Crystal	System	Functional	Remark	Initial-state average ICOHP of the back bonds to Rh left unbroken, for surface Rh that gains 1 added N neighbours [eV]	⟨ICOHP⟩ of intact Rh–Rh backbonds, after modification, surface Rh with 1 added N [eV]
initially bare Rh(100), after adsorbing 0.9 N per nm²	1.15 nm² cell	r²SCAN+rVV10	from a provisional projection; its electronic state is in doubt	-1.33	-1.12